1. α-quartz SiO₂ (P3₂21), nearest-neighbor Mg_Si–Naᵢ pair, charge 0, spin 1/2, about C1 symmetry, nucleus: Mg with 4 O at 1.82 to 1.97 Å, part of the defect, 1.97 Å from the atom with the most spin: HSE06 (remark: the sign means little, as η is near 1) e²qQ/h for ²⁵Mg -19.6 MHz, EFG asymmetry parameter η 0.91
2. rock-salt MgO, nearest-neighbor N_O–Na_Mg pair, charge +1, spin 1/2, about Cs symmetry, nucleus: Mg with 5 O at 1.93 to 2.15 Å and 1 N at 1.97 Å, 1.97 Å from the atom with the most spin: DD-PBE0 on HSE06 geometries (remark: this charge is never the stable one) e²qQ/h for ²⁵Mg 10.7 MHz, net unpaired spin inside the atomic Voronoi polyhedron -0.003 electrons
3. 3C-SiC (F-43m), Mg_Si, 3C polytype, charge -1, spin 1/2, about C3v symmetry, nucleus: Mg with 4 C at 2.06 to 2.20 Å, part of the defect, 2.2 Å from the atom with the most spin: HSE06 e²qQ/h for ²⁵Mg 19.1 MHz, EFG asymmetry parameter η 0.00, net unpaired spin inside the atomic Voronoi polyhedron 0.052 electrons, net s-electron spin within the atom's projector augmented-wave sphere -0.003 electrons, p-orbital spin population in the atom's PAW sphere 0.015 electrons, Nd↑ − Nd↓ in the atom's PAW sphere 0.007 electrons
4. zinc-blende GaP (F-43m), Cd on Ga's site next to Mg on Ga's site, charge -1, spin 1/2, about Cs symmetry, nucleus: Mg with 4 P at 2.45 to 2.49 Å, part of the defect, 2.49 Å from the atom with the most spin: PBEsol on HSE06 geometries e²qQ/h for ²⁵Mg 4.53 MHz, net unpaired spin inside the atomic Voronoi polyhedron 0.024 electrons
5. β-Si₃N₄, nearest-neighbor Mg_Si–Oᵢ pair, charge -1, spin 1/2, about Cs symmetry, nucleus: Mg with 4 N at 1.91 to 2.22 Å and 1 O at 2.25 Å, part of the defect, 2.25 Å from the atom with the most spin: r²SCAN on HSE06 geometries e²qQ/h for ²⁵Mg 27.0 MHz, net unpaired spin inside the atomic Voronoi polyhedron 0.007 electrons
6. wurtzite AlN, nearest-neighbor Mg_Al–Mg_Al pair, charge 0, spin 1, about Cs symmetry, nucleus: Mg with 4 N at 1.97 to 2.29 Å, part of the defect, 2.02 Å from the atom with the most spin: r²SCAN on HSE06 geometries e²qQ/h for ²⁵Mg 21.2 MHz, net unpaired spin inside the atomic Voronoi polyhedron 0.026 electrons
7. beta-Ga₂O₃ (C2/m), nearest-neighbor In_Ga–Mg_Ga pair, charge +1, spin 1, on the Ga site with 6 O at a mean 2.00 Å and the Ga site with 6 O at a mean 2.00 Å, about C1 symmetry, nucleus: Mg with 6 O at 1.96 to 2.15 Å, part of the defect, 2.15 Å from the atom with the most spin: HSE06 e²qQ/h for ²⁵Mg -10.0 MHz, EFG asymmetry parameter η 0.65, net unpaired spin inside the atomic Voronoi polyhedron -0.007 electrons, net s-electron spin within the atom's projector augmented-wave sphere -0.002 electrons, p-orbital spin population in the atom's PAW sphere -0.002 electrons, Nd↑ − Nd↓ in the atom's PAW sphere -0.001 electrons
8. theta-Al₂O₃, nearest-neighbor Mg_Al–Hᵢ pair, charge +1, spin 1/2, on the Al site with 6 O at a mean 1.93 Å, about C1 symmetry, nucleus: Mg with 6 O at 1.94 to 2.17 Å, part of the defect, 2.11 Å from the atom with the most spin: DD-PBE0 on HSE06 geometries (remark: HSE06, which gave the structure, may spread the hole too far) e²qQ/h for ²⁵Mg -11.3 MHz, net unpaired spin inside the atomic Voronoi polyhedron -0.004 electrons